Simulation summary

rev-vdW-DF2 gives loss of one H atom from adsorbed NH$_{3}$ to the surface, forming NH$_{2}$* and H*, on Si-terminated Mo$_{5}$Si$_{3}$(110) a breaking N-H bond distance at the TS of 1.44 Å, a modulus of the imaginary harmonic frequency of the transition structure on a rigid slab of 1220 cm-1, a Bader charge on the adsorbate in the transition state (net) of -0.25 e and a zero-point energy contribution to the forward activation barrier of -0.15 eV.
rev-vdW-DF2 predicts that the reaction N2H4* → NH2NH* + H* on Ir(211) precovered with 12.8 F per nm² (1.09 nm² cell) has a breaking N-H bond distance at the TS of 1.74 Å, a modulus of the imaginary harmonic frequency of the transition structure on a rigid slab of 366 cm-1, a Bader charge on the adsorbate in the transition state (net) of 0.22 e and a zero-point energy contribution to the forward activation barrier of -0.24 eV.
rev-vdW-DF2 predicts that the reaction Hf(NH3)Cl3* → Hf(HCl)(NH2)Cl2* on Hf/N-terminated HfN(100) has a breaking N-H bond distance at the TS of 2.32 Å, a d$_{TS}$(Cl-H), forming bond of 1.31 Å, a modulus of the imaginary harmonic frequency of the transition structure on a rigid slab of 202 cm-1, a Bader charge on the adsorbate in the transition state (net) of -0.52 e and a zero-point energy contribution to the forward activation barrier of -0.15 eV.
rev-vdW-DF2 predicts that H loss from adsorbed Mo(NH$_{2}$)(PF$_{3}$)$_{4}$ to give Mo(NH)(PF$_{3}$)$_{4}$* and H* on β-Mo$_{2}$N(001) with Mo/N termination has a breaking N-H bond distance at the TS of 1.35 Å, a modulus of the imaginary harmonic frequency of the transition structure on a rigid slab of 1153 cm-1, a Bader charge on the adsorbate in the transition state (net) of -1.54 e and a zero-point energy contribution to the forward activation barrier of -0.21 eV.